Computed values

O adatom on freestanding monolayer 1T-SnS₂; dielectric-dependent range-separated hybrid r²SCAN (remark: the same atoms are lower as another defect; one charge is never the lowest in HSE06 (negative U); such values missed their lab check); trap level E_t − E_v (+1/+2) 1.66 eV; trap depth E_c − E_t (+1/+2) 1.93 eV; position of the +2/+1 defect transition level relative to E_vac -6.37 eV
Ti adatom on fcc Ir(100), one per surface cell, 118 Å² surface cell; PBEsol + Boltzmann transport (remark: the same calculation in r2SCAN missed its lab check); diffuse scattering fraction 1 - p (0 for specular scattering) 0.426; thickness-normalized surface resistivity contribution, Δρ·t per surface, thick film 3.13 μΩ cm nm; non-specular (diffuse) scattering cross section per defect 19.3 Å²; excess ρ·t over the clean surface for a normalized defect density of 1 nm⁻² 1.42 μΩ cm nm